{"formula": "gallium phosphide (GaP)", "case": "thin (10-10)-oriented layer, ~10 Å thick, outermost P replaced by Sb", "xc": "DFT (PBEsol)", "work function φ [eV]": 3.84}